Relaxed structures from a DFT study of atomic I adsorbed on Si-terminated PtSi(011) (axes b < a < c) precovered with 3.8 CH3 per nm²

They can include metastable forms and reference structures, such as a clean host or a free molecule. Learned potentials proposed many of the starting structures, and made any amorphous part.

A slab (C6H18IPt48Si48), relaxed in rev-vdW-DF2 with the first 48 atoms held:
121
Lattice="13.2958 0 0 -5.9615 11.8844 0 0 0 25" pbc="T T F"
Si 6.135 1.099 6
Si 12.101 1.52 6
Si 1.321 4.07 6
Si 7.286 4.491 6
Si -3.494 7.041 6
Si 2.472 7.462 6
Si 4.988 10.012 6
Si -2.342 10.433 6
Pt 3.877 0.831 6.859
Pt 8.06 2.352 6.859
Pt -0.938 3.802 6.859
Pt 3.245 5.323 6.859
Pt 7.544 6.773 6.859
Pt -1.569 8.294 6.859
Pt 2.729 9.744 6.859
Pt 6.912 11.265 6.859
Pt 10.164 0.376 7.21
Pt 1.167 1.826 7.21
Pt 5.35 3.347 7.21
Pt 9.648 4.797 7.21
Pt 0.535 6.318 7.21
Pt 4.834 7.768 7.21
Pt -4.279 9.289 7.21
Pt 0.019 10.739 7.21
Si 7.906 0.108 8.069
Si 10.422 2.658 8.069
Si 3.091 3.079 8.069
Si 5.607 5.629 8.069
Si -1.723 6.051 8.069
Si 0.793 8.601 8.069
Si 6.758 9.022 8.069
Si -4.021 11.572 8.069
Si 4.608 0.151 9.099
Si 7.124 2.701 9.099
Si -0.206 3.122 9.099
Si 2.31 5.672 9.099
Si 8.275 6.093 9.099
Si -2.505 8.643 9.099
Si 3.461 9.065 9.099
Si 5.977 11.615 9.099
Pt 0.567 0.984 9.958
Pt 4.866 2.433 9.958
Pt 9.049 3.955 9.958
Pt 0.051 5.405 9.958
Pt 4.234 6.926 9.958
Pt 8.533 8.376 9.958
Pt -0.58 9.897 9.958
Pt 3.719 11.347 9.958
Pt 6.938 0.471 10.267
Pt 11.176 1.96 10.253
Pt 2.127 3.446 10.27
Pt 6.37 4.928 10.265
Pt -2.69 6.414 10.265
Pt 1.55 7.901 10.277
Pt 5.795 9.383 10.268
Pt -3.259 10.87 10.259
Si 2.852 1.297 11.077
Si 8.935 1.643 11.113
Si -1.985 4.268 11.092
Si 4.13 4.613 11.084
Si 6.519 7.237 11.079
Si -0.694 7.581 11.088
Si 1.704 10.213 11.083
Si 7.796 10.553 11.076
Si -0.415 1.176 12.294
Si 5.53 1.621 12.304
Si 8.056 4.162 12.286
Si 0.708 4.589 12.295
Si 3.231 7.128 12.3
Si 9.189 7.556 12.302
Si -1.59 10.111 12.28
Si 4.37 10.517 12.285
Pt 10.534 0.941 13.01
Pt 5.703 3.925 13.05
Pt -3.931 9.868 13.045
Pt 1.55 2.384 13.068
Pt -1.247 3.354 13.147
Pt 10.029 5.369 13.099
Pt 0.884 6.89 13.07
Pt 5.217 8.321 13.062
Pt 0.399 11.306 13.079
Pt 3.568 0.4 13.15
Pt 7.833 1.885 13.218
Pt 3.018 4.835 13.167
Pt 7.239 6.335 13.151
Pt -1.795 7.822 13.184
Pt 2.423 9.316 13.166
Pt 6.684 10.771 13.16
Si 1.3 0.133 14.133
Si 3.817 2.695 14.134
Si 9.775 3.106 14.144
Si -1.006 5.655 14.134
Si 4.966 6.084 14.134
Si 7.479 8.631 14.134
Si 0.148 9.065 14.092
Si 2.674 11.625 14.132
C 0.923 0.339 15.969
C 4.169 2.437 15.976
C -0.668 5.347 15.96
C 4.568 6.306 15.966
C 7.833 8.4 15.98
C 3.079 11.409 15.958
H 0.03 0.968 16.093
H 0.225 4.714 16.069
H 3.659 6.917 16.072
H 3.951 10.748 16.069
H 4.385 1.38 16.186
H 7.911 7.332 16.23
H 8.785 8.884 16.242
H 5.041 3.034 16.279
H 9.273 0.506 16.397
H -1.529 4.834 16.414
H 4.397 5.333 16.449
H -5.224 11.248 16.439
H 1.771 0.821 16.477
H -0.497 6.302 16.479
H 5.399 6.816 16.475
I -0.495 9.403 16.507
H 2.223 10.966 16.489
H 3.297 2.75 16.57
H 7.023 8.848 16.575

A slab (C6H18IPt48Si48), relaxed in rev-vdW-DF2 with the first 48 atoms held:
121
Lattice="13.2958 0 0 -5.9615 11.8844 0 0 0 25" pbc="T T F"
Si 6.135 1.099 6
Si 12.101 1.52 6
Si 1.321 4.07 6
Si 7.286 4.491 6
Si -3.494 7.041 6
Si 2.472 7.462 6
Si 4.988 10.012 6
Si -2.342 10.433 6
Pt 3.877 0.831 6.859
Pt 8.06 2.352 6.859
Pt -0.938 3.802 6.859
Pt 3.245 5.323 6.859
Pt 7.544 6.773 6.859
Pt -1.569 8.294 6.859
Pt 2.729 9.744 6.859
Pt 6.912 11.265 6.859
Pt 10.164 0.376 7.21
Pt 1.167 1.826 7.21
Pt 5.35 3.347 7.21
Pt 9.648 4.797 7.21
Pt 0.535 6.318 7.21
Pt 4.834 7.768 7.21
Pt -4.279 9.289 7.21
Pt 0.019 10.739 7.21
Si 7.906 0.108 8.069
Si 10.422 2.658 8.069
Si 3.091 3.079 8.069
Si 5.607 5.629 8.069
Si -1.723 6.051 8.069
Si 0.793 8.601 8.069
Si 6.758 9.022 8.069
Si -4.021 11.572 8.069
Si 4.608 0.151 9.099
Si 7.124 2.701 9.099
Si -0.206 3.122 9.099
Si 2.31 5.672 9.099
Si 8.275 6.093 9.099
Si -2.505 8.643 9.099
Si 3.461 9.065 9.099
Si 5.977 11.615 9.099
Pt 0.567 0.984 9.958
Pt 4.866 2.433 9.958
Pt 9.049 3.955 9.958
Pt 0.051 5.405 9.958
Pt 4.234 6.926 9.958
Pt 8.533 8.376 9.958
Pt -0.58 9.897 9.958
Pt 3.719 11.347 9.958
Pt -3.269 10.871 10.25
Pt 6.942 0.472 10.262
Pt 11.184 1.957 10.268
Pt 2.129 3.442 10.272
Pt 6.368 4.928 10.273
Pt -2.689 6.413 10.267
Pt 1.555 7.899 10.265
Pt 5.79 9.386 10.266
Si 2.83 1.29 11.095
Si 8.943 1.644 11.079
Si -1.966 4.269 11.079
Si 4.125 4.615 11.079
Si 6.517 7.241 11.085
Si -0.687 7.583 11.079
Si 1.707 10.209 11.08
Si 7.787 10.558 11.113
Si -0.439 1.194 12.284
Si 5.527 1.614 12.281
Si 8.035 4.162 12.3
Si 0.69 4.594 12.299
Si 3.228 7.135 12.293
Si 9.176 7.551 12.288
Si -1.572 10.098 12.293
Si 4.374 10.533 12.306
Pt -3.915 9.864 13.009
Pt 10.506 0.955 13.052
Pt 1.527 2.397 13.092
Pt 5.69 3.924 13.082
Pt 10.016 5.355 13.063
Pt 0.878 6.902 13.062
Pt 5.21 8.334 13.068
Pt 0.403 11.298 13.051
Pt 3.562 0.398 13.167
Pt 7.827 1.869 13.157
Pt -1.259 3.37 13.155
Pt 3.005 4.854 13.158
Pt 7.225 6.345 13.172
Pt -1.807 7.805 13.157
Pt 2.418 9.311 13.161
Pt 6.675 10.8 13.213
Si 3.797 2.703 14.083
Si 9.769 3.117 14.135
Si -1.014 5.668 14.135
Si 4.956 6.095 14.143
Si 7.477 8.654 14.126
Si 0.141 9.057 14.131
Si 2.656 11.611 14.134
Si 1.272 0.133 14.153
C 9.36 3.325 15.964
C -0.666 5.43 15.981
C 4.518 6.298 15.964
C 7.89 8.479 15.958
C -0.267 9.303 15.957
H -1.132 9.978 16.047
C 2.978 11.386 15.986
H 8.426 3.897 16.069
H 3.622 6.93 16.056
H 8.658 7.704 16.099
H -0.381 4.389 16.189
H 3.061 10.32 16.242
H 0.161 6.083 16.294
H 8.273 9.438 16.336
H 3.918 11.883 16.268
H 9.229 2.347 16.448
H 4.315 5.318 16.42
H -0.513 8.347 16.439
I 4.254 2.205 16.502
H 10.17 3.868 16.474
H 5.347 6.776 16.506
H 6.994 8.204 16.533
H 0.588 9.759 16.479
H -1.564 5.681 16.567
H 2.148 11.829 16.559

A slab (C6H18IPt48Si48), relaxed in rev-vdW-DF2 with the first 48 atoms held:
121
Lattice="13.2958 0 0 -5.9615 11.8844 0 0 0 25" pbc="T T F"
Si 6.135 1.099 6
Si 12.101 1.52 6
Si 1.321 4.07 6
Si 7.286 4.491 6
Si -3.494 7.041 6
Si 2.472 7.462 6
Si 4.988 10.012 6
Si -2.342 10.433 6
Pt 3.877 0.831 6.859
Pt 8.06 2.352 6.859
Pt -0.938 3.802 6.859
Pt 3.245 5.323 6.859
Pt 7.544 6.773 6.859
Pt -1.569 8.294 6.859
Pt 2.729 9.744 6.859
Pt 6.912 11.265 6.859
Pt 10.164 0.376 7.21
Pt 1.167 1.826 7.21
Pt 5.35 3.347 7.21
Pt 9.648 4.797 7.21
Pt 0.535 6.318 7.21
Pt 4.834 7.768 7.21
Pt -4.279 9.289 7.21
Pt 0.019 10.739 7.21
Si 7.906 0.108 8.069
Si 10.422 2.658 8.069
Si 3.091 3.079 8.069
Si 5.607 5.629 8.069
Si -1.723 6.051 8.069
Si 0.793 8.601 8.069
Si 6.758 9.022 8.069
Si -4.021 11.572 8.069
Si 4.608 0.151 9.099
Si 7.124 2.701 9.099
Si -0.206 3.122 9.099
Si 2.31 5.672 9.099
Si 8.275 6.093 9.099
Si -2.505 8.643 9.099
Si 3.461 9.065 9.099
Si 5.977 11.615 9.099
Pt 0.567 0.984 9.958
Pt 4.866 2.433 9.958
Pt 9.049 3.955 9.958
Pt 0.051 5.405 9.958
Pt 4.234 6.926 9.958
Pt 8.533 8.376 9.958
Pt -0.58 9.897 9.958
Pt 3.719 11.347 9.958
Pt 6.938 0.474 10.268
Pt 11.175 1.961 10.256
Pt 2.124 3.443 10.262
Pt 6.365 4.93 10.275
Pt -2.688 6.415 10.27
Pt 1.553 7.9 10.266
Pt 5.794 9.381 10.266
Pt -3.257 10.87 10.264
Si 2.854 1.298 11.078
Si 8.936 1.642 11.117
Si -1.985 4.267 11.098
Si 4.122 4.611 11.087
Si 6.519 7.239 11.079
Si -0.689 7.584 11.081
Si 1.702 10.214 11.078
Si 7.796 10.554 11.073
Si -0.417 1.18 12.294
Si 5.532 1.618 12.3
Si 8.059 4.161 12.289
Si 0.71 4.588 12.298
Si 3.216 7.137 12.284
Si 9.184 7.554 12.296
Si -1.578 10.1 12.297
Si 4.367 10.52 12.286
Pt 10.534 0.941 13.019
Pt 1.555 2.386 13.06
Pt 5.704 3.918 13.056
Pt 10.028 5.365 13.108
Pt 0.876 6.898 13.053
Pt 5.208 8.324 13.072
Pt -3.929 9.865 13.052
Pt 0.399 11.304 13.068
Pt 3.57 0.393 13.15
Pt 7.834 1.883 13.224
Pt -1.244 3.357 13.156
Pt 3.023 4.842 13.183
Pt 7.241 6.342 13.156
Pt -1.804 7.817 13.166
Pt 2.413 9.315 13.155
Pt 6.683 10.771 13.154
Si 1.303 0.134 14.128
Si 3.817 2.679 14.136
Si 9.774 3.106 14.147
Si -1.002 5.669 14.132
Si 4.964 6.09 14.09
Si 7.484 8.64 14.138
Si 0.15 9.054 14.139
Si 2.665 11.614 14.128
C 0.94 0.335 15.976
H 5.13 1.793 16.032
C 4.213 2.395 15.955
C -0.657 5.392 15.964
C 7.86 8.384 15.965
C -0.19 9.243 15.992
C 3.059 11.383 15.957
H 0.282 4.832 16.087
H 8.778 7.786 16.067
H 3.873 10.652 16.076
H 7.275 11.834 16.221
H 0.98 1.398 16.252
H -1.147 8.777 16.267
H -0.233 10.309 16.258
H 9.332 0.461 16.39
H -1.48 4.819 16.418
H 3.391 1.86 16.453
H 4.375 3.359 16.461
H -0.559 6.357 16.483
I 4.293 6.431 16.497
H 7.032 7.853 16.457
H 8.011 9.355 16.46
H 2.174 11.016 16.497
H 0.622 8.762 16.56
H -4.271 11.667 16.564

A slab (C6H18IPt48Si48), relaxed in rev-vdW-DF2 with the first 48 atoms held:
121
Lattice="13.2958 0 0 -5.9615 11.8844 0 0 0 25" pbc="T T F"
Si 6.135 1.099 6
Si 12.101 1.52 6
Si 1.321 4.07 6
Si 7.286 4.491 6
Si -3.494 7.041 6
Si 2.472 7.462 6
Si 4.988 10.012 6
Si -2.342 10.433 6
Pt 3.877 0.831 6.859
Pt 8.06 2.352 6.859
Pt -0.938 3.802 6.859
Pt 3.245 5.323 6.859
Pt 7.544 6.773 6.859
Pt -1.569 8.294 6.859
Pt 2.729 9.744 6.859
Pt 6.912 11.265 6.859
Pt 10.164 0.376 7.21
Pt 1.167 1.826 7.21
Pt 5.35 3.347 7.21
Pt 9.648 4.797 7.21
Pt 0.535 6.318 7.21
Pt 4.834 7.768 7.21
Pt -4.279 9.289 7.21
Pt 0.019 10.739 7.21
Si 7.906 0.108 8.069
Si 10.422 2.658 8.069
Si 3.091 3.079 8.069
Si 5.607 5.629 8.069
Si -1.723 6.051 8.069
Si 0.793 8.601 8.069
Si 6.758 9.022 8.069
Si -4.021 11.572 8.069
Si 4.608 0.151 9.099
Si 7.124 2.701 9.099
Si -0.206 3.122 9.099
Si 2.31 5.672 9.099
Si 8.275 6.093 9.099
Si -2.505 8.643 9.099
Si 3.461 9.065 9.099
Si 5.977 11.615 9.099
Pt 0.567 0.984 9.958
Pt 4.866 2.433 9.958
Pt 9.049 3.955 9.958
Pt 0.051 5.405 9.958
Pt 4.234 6.926 9.958
Pt 8.533 8.376 9.958
Pt -0.58 9.897 9.958
Pt 3.719 11.347 9.958
Pt 6.94 0.47 10.27
Pt 11.173 1.96 10.254
Pt 2.126 3.445 10.267
Pt 6.368 4.928 10.267
Pt -2.689 6.417 10.268
Pt 1.553 7.897 10.27
Pt 5.794 9.382 10.263
Pt -3.257 10.87 10.265
Si 2.851 1.298 11.082
Si 8.933 1.647 11.113
Si -1.987 4.269 11.092
Si 4.126 4.615 11.084
Si 6.519 7.237 11.078
Si -0.688 7.584 11.083
Si 1.704 10.207 11.088
Si 7.798 10.553 11.072
Si -0.42 1.18 12.291
Si 5.519 1.625 12.303
Si 8.047 4.165 12.285
Si 0.699 4.595 12.296
Si 3.216 7.136 12.303
Si 9.177 7.56 12.302
Si -1.586 10.105 12.293
Si 4.375 10.512 12.272
Pt 10.528 0.94 13.018
Pt 5.208 8.32 13.049
Pt 1.543 2.39 13.065
Pt -1.255 3.356 13.148
Pt 5.691 3.932 13.051
Pt 10.02 5.368 13.096
Pt 0.875 6.903 13.075
Pt -3.934 9.866 13.061
Pt 6.682 10.77 13.147
Pt 0.39 11.308 13.059
Pt 3.561 0.398 13.16
Pt 7.827 1.896 13.217
Pt 3.007 4.843 13.165
Pt 7.231 6.339 13.155
Pt -1.808 7.817 13.163
Pt 2.413 9.323 13.186
Si 1.29 0.141 14.131
Si 3.804 2.695 14.133
Si -1.014 5.667 14.129
Si 4.957 6.09 14.134
Si 7.465 8.635 14.135
Si 0.132 9.063 14.142
Si 2.663 11.623 14.084
Si 9.772 3.117 14.154
C 0.861 0.354 15.956
C 4.169 2.442 15.973
C -0.691 5.334 15.958
C 4.569 6.317 15.966
C 7.778 8.421 15.99
C -0.295 9.34 15.956
H -1.279 9.829 16.026
H -0.177 0.708 16.052
H 0.216 4.721 16.067
H 3.567 6.758 16.08
H 5.249 2.547 16.152
H 8.774 8.808 16.247
H 3.86 1.438 16.299
H 7.734 7.361 16.276
H 1.529 1.092 16.424
H -1.545 4.79 16.39
H 5.302 6.994 16.429
H 0.462 9.989 16.421
H 4.599 5.35 16.488
H -0.55 6.275 16.508
H -0.333 8.387 16.503
H -5.006 11.28 16.489
I 3.256 11.332 16.505
H 3.629 3.191 16.573
H 7.017 8.979 16.558
